## LuSF (R-3m, #166)
DFT-r2SCAN results
mean surface energy of the equilibrium shape: 0.70 J/m²
share of the equilibrium shape on its main form of face: 72 %
flatness of the equilibrium shape: 1
elongation of the equilibrium shape: 1.36
sphericity of the equilibrium shape: 0.87
formation energy of a 5 nm particle: -3.117 eV per atom

## Σ5(310) Ta boundary containing B solute
DFT-PBE results
boundary energy: 0.167 J/m²
segregation energy of the least bound solute: -2.68 eV
boundary expansion: 0.349 Å

## Zn3S2F2 (I-4m2, #119)
DFT-HSE06 results
calculated band gap: 3.7 eV

## (01-12) ZnPbF6 surface (R-3, #148)
HSE06, with the vacuum from r2SCAN+rVV10 results
ionisation energy by HSE06: 11.55 eV
electron affinity by HSE06 at the most stable face: 7.42 eV

## (130) Al4ThC4 surface (I4/m, #87)
r2SCAN+rVV10 results
surface energy: 1.7 J/m²

## MgYNaCl6 (R3, #146), element: Na, temperature: 600, vacancies: 2
PET-MAD, by classical dynamics results
remark: an upper limit
log10 of Na's tracer diffusion coefficient (or its upper limit) at 600 K with 2% of its sites empty, in dynamics under a universal potential: -6.14 cm²/s
log10 of Na's ionic conductivity (or its upper limit) at 600 K with 2% of its sites empty, in dynamics under a universal potential: -2.07 S/cm

## YF3 (P-3c1, #165)
DFT-r2SCAN results
net moment: 0.0 μB per atom

## (001) Pd2HfMg2 surface (I4/mmm, #139)
PET-MAD, on a structure that it relaxed and DFT didn't results
adsorption energy of H by a learned potential, which relaxed the structure: -0.09 eV
adsorption energy of CO by a learned potential, which relaxed the structure: -0.87 eV
adsorption energy of H less that of CO by a learned potential, which relaxed the structure: 0.78 eV

## ThTlSbO6 (P312, #149)
r2SCAN+rVV10 results
hole mass in the heaviest direction: 3.17 mₑ
holes' distance to the next band at their edge: 0.15 eV
electrons' least distance to the next band, among the states near their edge: 2.03 eV
holes' least distance to the next band, among the states near their edge: 0.02 eV

## V3RhAl2O12 (C2/m, #12), germanium-for-vanadium substitution
DFT-r2SCAN results
width of the defect's emission band at half its height, at 300 K: 0.44 eV
defect's Huang-Rhys factor: 4.0

## AcBeSi (I41md)
DFT-r2SCAN results
largest atomic moment: 0.13 μB
magnetisation: 0.12 T
size of the spin polarisation at Fermi level: 44 %

## ThNa2P2 (R-3m, #166)
DFT-r2SCAN results
volume: 25 Å³ per atom

## Sr3PO4N (C2/m)
r2SCAN+U, at the ground state's structure results
estimated depth of Eu²⁺'s 5d level below the conduction band: 0.99 eV

## LiSi5BO12 (P1, #1)
DFT-r2SCAN results
net moment: 0.0 μB per atom

## Ba2RhIr3 (R-3m), (10-11) surface, another cut
DFT-r2SCAN results
surface energy: 0.9 J/m²

## GeH3(NCCCC) at 150 °C
B3LYP-D3(BJ) energies with OrbMol vibrations in transition-state theory results
log10 of the selectivity for oxide: 9.32

## Rh2CsSi2 (I4/mmm, #139), nonmagnetic calculation
DFT-PBE results
energy of formation: -0.5 eV per atom

## Ag with 1% Zr, 200 nm grains and Σ5(310) boundaries
PBE saddles and defect formation energies, linear in coverage results
activation energy of silver at the annealed coverage: 0.914 eV

## gallium-doped germanium with a dopant concentration of 10^20.15 cm⁻³, grown at 520 °C under a hydrogen partial pressure of 10^−1 bar and subsequently annealed at 300 °C
VASP (PBEsol with hybrid band edges) results
remark: in holes, at the solubility limit
log10 of the doping limit per cm³: 20.29

## LiGaO2 (Pna21)
r2SCAN+rVV10 results
energy of formation: -2.2 eV per atom

## SnS, doped with 10^19 cm⁻³ Na, grown at 350 °C with anion share 1
VASP (PBEsol with hybrid band edges) results
remark: in holes, at the solubility limit
log10 of the doping limit per cm³: 19.86

## SiC: 4H-SiC with 3 C added, in charge state +1, structure 923365
Our DFT code (PBEsol) results
energy from the start: -0.67 eV

## TiC/HfO2 (2.1 nm)/SiO2 (0.5 nm) gate stack with 3 vacancies in the oxygen plane, 4 vacancies in the contact plane and 3 N plus 1 O in the second plane
Our DFT code (LDA) results
threshold voltage: -0.0804 V
log10 of the gate leakage: -2.39 A/cm²
channel charge: 14.2 10¹²/cm²
effective work function: 4.12 eV
work of separation: 11.4 J/m²

## MgMoO3 (C2/m), (001) surface
DFT-r2SCAN results
surface energy: 0.9 J/m²